| Compound | Case | Functional | Total mass-weighted distortion ΔQ (+1/0) [amu^½ Å] | ΔR$_{max}$ between charge states +1 and 0 [Å] |
|---|---|---|---|---|
| 4H-SiC | Sc–C complex (Sc$_{Si}$–C$_{i}$), Si_k site, net magnetic moment 0 μB when the charge is +1 and 1 μB when it is 0 | DFT-HSE06 | 1.86 | 0.22 |